DFT results

| crystal | symmetry | case | method | remark | result |
|---|---|---|---|---|---|
| MoRu4Al3 | I4/mmm | - | PBEsol | - | average DOS within approximately ±0.4 eV of the Fermi level 0.490 states/eV per atom |
| Li₂SrSnSe₄(100) surface | I4̄2m | 10.5-Å-thick slab | rev-vdW-DF2 | doubtful: it includes the strain energy of another functional's geometry | specific surface energy 0.47 J/m² |
| In3GaSe2S2 | Cm | neutral In vacancy (next to 1 Ga, 1 S and 2 Se), 24-atom cell | r2SCAN+D3(BJ) | - | mean radial shift ⟨Δr⟩ of the defect's first neighbours (negative if inward) 0.224 Å; maximum atomic displacement in the host lattice 0.727 Å |
| ordered InTe₀.₅Se₀.₅ | Cm | two-dimensional structure, 2 ML | HSE06+D3 | - | effective mass of electrons 0.35 m_e |